Simulation summary

When an O atom (neighbours Ga at 1.79 Å (which has 4 O), Ga at 1.88 Å (5 O), Ga at 1.99 Å (5 O); 1.44 Å from the defect) at an O vacancy (charge +2; the missing O was bonded to 3 Ga; nearest metals Ga at 1.6 Å, Ga at 2.1 Å, Ga at 2.2 Å, Ga at 3.1 Å and Ga at 3.3 Å) in amorphous Ga2O3 is calculated with LAK ΔSCF on r2SCAN geometries (remark: not checked against measurements; a learned potential made the glass; includes a lasting rearrangement of the glass; without the cell's charged background, about 0.2 eV higher per unit of positive charge), the O 1s XPS binding energy shift vs. the mean over O atoms in the defect-free film is 0.28 eV.
When an O atom (in C9H21O3Ti; bonded to C and Ti; accepting an H bond from O; one of 3 alike) of the adsorbed product of the step O-H* + Ti(OiPr)4 → O-Ti(OiPr)3* + iPrOH on hydroxyl-terminated α-Al$_{2}$O$_{3}$(0001) at a bridging OH coverage of 15.3 nm⁻² (areal coverage of 0.73 per square nanometer) is calculated with PBEsol ΔSCF on r2SCAN+rVV10 geometries (remark: not checked against measurements; the product may have lower forms), the O 1s XPS binding-energy shift w.r.t. O bonded to C and Ti in gas-phase Ti[OCH(CH3)2]4 is -1.43 eV.
When an O atom (bonded to 2 Hf at 1.92 to 2.12 Å and 1 Mg at 1.95 Å; bonded to the added Mg; 3.4 Å into the monoclinic HfO2(001) from the electrode's outer plane) at Mg on Hf's site (2.9 Å into the monoclinic HfO2(001) from the electrode's outer plane) in a stack of Ti$_{3}$AlC(001)/monoclinic HfO$_{2}$(001)/Ti$_{3}$AlC(001) is calculated with LAK ΔSCF on r2SCAN geometries (remark: atoms' shifts narrowly missed their lab check; one small model of the interface; the stack's own moments are left out; the shift's zero is unsure by a few tenths of an eV), the BE(O 1s) − mean BE(O 1s in defect-free monoclinic HfO$_{2}$(001), 3–5.5 Å from the metal) is -0.69 eV.
When an O atom (bonded to 3 Si at 1.77 to 1.78 Å; 2.0 Å from the defect's centre; 5.9 Å into the amorphous SiO2 from the interface) at an O vacancy (charge +2; 5.7 Å into the amorphous SiO2 from the interface) in a stack of amorphous InGaZnO$_{4}$ with an amorphous SiO$_{2}$ overlayer (model #2) is calculated with r2SCAN ΔSCF on HSE06 geometries (remark: atoms' shifts narrowly missed their lab check; one small model of the interface; atoms move off their sites; includes this model's interface dipole), the O 1s CLS vs. mean BE inside defect-free a-InGaZnO$_{4}$ is 5.00 eV.
When an O atom (in a molecule with no bond to the surface; bonded to C; one of 2 alike) of intact adsorbed RuCpEt(CO)2 on α-cristobalite SiO$_{2}$(101) surface with 4.9 single silanol groups per nm² (areal coverage of 0.61 per square nanometer) is calculated with PBEsol ΔSCF on r2SCAN+rVV10 geometries (remark: not checked against measurements), the core-level O 1s binding-energy shift (relative to O bonded to C in gaseous RuCpEt(CO)2) is 0.25 eV.
We ran r2SCAN ΔSCF on an O atom (neighbours Ga at 1.87 Å (which has 4 O), Zn at 1.94 Å (4 O), In at 2.13 Å (5 O); 2.86 Å from the defect) at an O vacancy (charge +2; the missing O was bonded to 1 In and 2 Zn; nearest metals Zn at 1.9 Å, Zn at 2.2 Å, Zn at 2.6 Å, In at 3.0 Å and In at 3.4 Å) in a-In–Ga–Zn–O with cation ratio In:Ga:Zn = 1:1:4 (remark: not checked against measurements; a learned potential made the glass; without the cell's charged background, about 0.2 eV higher per unit of positive charge) and found that its O 1s XPS binding energy shift vs. the mean over O atoms in the defect-free film is -0.29 eV.
When a hydroxyl's O at interstitial H (charge -1; with two electrons trapped on metals) in In-Ga-O in the amorphous phase (In:Ga at. ratio 1:2) is calculated with r2SCAN ΔSCF (remark: a learned potential made the glass; without the cell's charged background, about 0.2 eV higher per unit of positive charge; some sites may ionize in a larger cell; some sites aren't minima in HSE06; most sites include a lasting rearrangement of the glass; most sites are probably less stable than at charge +1), the average O 1s chemical shift from the mean oxygen binding energy in the defect-free film (33 sites) is 0.89 eV, the O 1s chemical shift with respect to the average O 1s binding energy in the defect-free film, lowest of 33 sites is 0.17 eV, the maximum ΔE$_{B}$(O 1s) over 33 sites, referenced to the mean for O in the defect-free film is 2.13 eV, the ΔE$_{B}$(O 1s) relative to the O average in the defect-free film (mean of the 6 sites coordinated to 2 Ga) is 1.02 eV, the ΔE$_{B}$(O 1s) relative to the O average in the defect-free film (mean of the 4 sites coordinated to 2 In) is 0.33 eV and the site-averaged oxygen 1s core-electron binding energy shift (ΔCEBE) for the 4 sites bonded to 2 indium and 1 gallium atoms, relative to the oxygen mean in the defect-free film is 1.00 eV.
We ran HSE06 ΔSCF on r2SCAN geometries on the O atom (of those within 4 Å) whose 1s level changes most at an O vacancy holding one H (charge +1) in In-Zn-O in the amorphous phase (In:Zn at. ratio 2:1) (remark: not checked against measurements; a learned potential made the glass; without the cell's charged background, about 0.2 eV higher per unit of positive charge; some sites aren't minima in HSE06; some sites include a lasting rearrangement of the glass) and found that its average O 1s chemical shift from the mean oxygen binding energy in the defect-free film (24 sites) is 0.18 eV, its O 1s chemical shift with respect to the average O 1s binding energy in the defect-free film, lowest of 24 sites is -0.61 eV, its maximum ΔE$_{B}$(O 1s) over 24 sites, referenced to the mean for O in the defect-free film is 0.76 eV, its ΔE$_{B}$(O 1s) relative to the O average in the defect-free film (mean of the 6 sites coordinated to 3 In) is -0.02 eV, its site-averaged oxygen 1s core-electron binding energy shift (ΔCEBE) for the 6 sites bonded to 3 indium and 1 zinc atoms, relative to the oxygen mean in the defect-free film is 0.36 eV and its ΔE$_{B}$(O 1s) relative to the O average in the defect-free film (mean of the 7 sites coordinated to 4 In) is 0.37 eV.
When a vacancy on the yttrium sublattice paired with hafnium at the yttrium position (V$_\text{Y}$–Hf$_\text{Y}$) in bixbyite Y$_{2}$O$_{3}$ (charge -2, on the Y site with 6 O at 2.28 Å and the Y site with 6 O at 2.25 to 2.33 Å, atom: O with 3 Y at 2.13 to 2.24 Å, 2.6 Å from the defect) is calculated with PBEsol ΔSCF on r2SCAN geometries (remark: such values missed their lab check), the O 1s core-level shift relative to the perfect crystal is -1.23 eV.
When an O atom (neighbours Ga at 1.86 Å (which has 4 O), Ga at 1.89 Å (4 O), Ga at 2.06 Å (4 O); H at 2.28 Å; 2.28 Å from the defect) at interstitial H (charge -1; as H on metal; nearest metals Ga at 1.7 Å, Ga at 1.8 Å, Ga at 2.6 Å, Zn at 2.7 Å and In at 3.1 Å) in a-In–Ga–Zn–O with cation ratio In:Ga:Zn = 1:4:1 is calculated with r2SCAN ΔSCF (remark: not checked against measurements; a learned potential made the glass; usually not the lowest form at this charge; without the cell's charged background, about 0.2 eV higher per unit of positive charge), the O 1s XPS binding energy shift vs. the mean over O atoms in the defect-free film is -0.18 eV.
We ran PBEsol ΔSCF on r2SCAN geometries on an O atom (bonded to 1 Ti at 1.91 Å and 2 Zr at 2.01 to 2.13 Å; 2.5 Å from the defect's centre; 1.9 Å into the orthorhombic Hf0.5Zr0.5O2 from the electrode's outer plane that the polarization points away from) at interstitial O (1.5 Å into the orthorhombic Hf0.5Zr0.5O2 from the electrode's outer plane that the polarization points away from) in a stack of orthorhombic Hf$_{0.5}$Zr$_{0.5}$O$_{2}$ capacitor with TiN(111) electrodes and an excess of 5.6 oxygen atoms per nm² (remark: atoms' shifts narrowly missed their lab check; one small model of the interface; the oxide has a head-to-head domain wall; includes a wider rearrangement of the stack; atoms move off their sites; the shift's zero is unsure by a few tenths of an eV) and found that its oxygen 1s binding-energy shift relative to the mean line of defect-free orthorhombic Hf$_{0.5}$Zr$_{0.5}$O$_{2}$ atoms 3 to 5.5 Å from the metal is -1.52 eV, its initial-state part of the O 1s shift (relative to the mean line 3 to 5.5 Å from the metal in the orthorhombic Hf0.5Zr0.5O2 without the defect) is -1.17 eV and its final-state (screening) part of the O 1s shift (relative to the mean line 3 to 5.5 Å from the metal in the orthorhombic Hf0.5Zr0.5O2 without the defect) is -0.35 eV.
When an O atom (in C8H18HfO2; bonded to C and Hf, and to Hf of the surface) of the adsorbed product of the step O-H* + O-Hf(OtBu)3* → (O)2Hf(OtBu)2* + tBuOH (earlier: Hf(OtBu)4 binds at O-H and loses OtBu as tBuOH) on HfO$_{2}$(-111) (monoclinic, hydroxylated, 2.3 terminal OH nm⁻² + 2.3 bridging OH nm⁻²) (areal coverage of 0.76 per square nanometer) is calculated with r2SCAN ΔSCF on r2SCAN+rVV10 geometries (remark: not checked against measurements; the product may have lower forms), the core-level O 1s binding-energy shift (relative to O bonded to C and Hf in gaseous Hf(OtBu)4) is -0.28 eV, the initial-state part of the O 1s shift (relative to O bonded to C and Hf in gaseous Hf(OtBu)4) is 0.78 eV and the final-state (screening) part of the O 1s shift (relative to O bonded to C and Hf in gaseous Hf(OtBu)4) is -1.06 eV.